DFT results

DFT (r2SCAN) predicts that Cd substituting for Ir in K2NaIrH6 (Fm-3m) (1 in 4) has a cell length a of 8.119 angstrom, a mean dopant-site bond length (CN = 6) of 1.915 angstrom and a lattice volume change on a per-atom basis of 3.743 %.
DFT (r2SCAN) gives Bi4Ca4Sr3BaS2 (Amm2) an atomic volume of 35 Å3/atom.
DFT (r2SCAN) predicts that the (100) face of Sr2Ir2Si (strontium iridium silicide) (C2/c) (9.6 Å slab) has a work function Φ of 2.8 eV.
HLE17 gives a neutral Cl interstitial in NaMnCl3 (R-3) (30-atom cell) a total spin moment m_s of the cell of 29 μB and a largest local spin magnetic moment μ_spin of 4.629 μB.
DFT-PBEsol predicts that Se substituting for As in Ag2ZnAsS4 (I-4) (1 in 4) has a substitution energy of 1.1 eV.
DFT (r2SCAN) gives a neutral tellurium-site vacancy in a sheet of Li2TeI6 (63-atom host supercell) an E_vac − E_CBM of 5.9 eV.
TASK gives a (10-10) surface slab of HfRhAs (hafnium rhodium arsenide) (≈11-Å-thick layer, indices in the ordered crystal's lattice basis) a work function Φ of 3.1 eV.
optPBE-vdW predicts that Ca2Rh2Sb (calcium rhodium antimonide) (C2/c) has a calculated VBM–CBM gap of 0.0 eV.